Simulation summary

(010) NiPd₂ surface (Immm), 9.2 Å film / HSE06 hybrid DFT / computed band gap 0.00 eV
MgZrSb (I4/mmm) / HSE06 hybrid DFT / computed band gap 0.00 eV